First-principles data

Within DFT (r2SCAN), diffusion of the Mo vacancy along the (112)[1-10] symmetric tilt grain boundary in C11b MoSi2 (remark: not checked against measurements) is found to have a segregation energy referenced to the identical defect in bulk MoSi2 (negative values favor segregation) of -0.91 eV. Within DFT (r2SCAN), diffusion of the interstitial O along the coincidence interface of tetragonal MoSi2(110) with N-terminated TiN(111) (matched at 4:9 surface cells, rotated by 0.1°, TiN strained by 0.9% and 0.6%) (remark: this method missed its lab check; an idealized interface) is found to have a segregation energy referenced to the identical defect in bulk MoSi2 (negative values favor segregation) of -3.59 eV.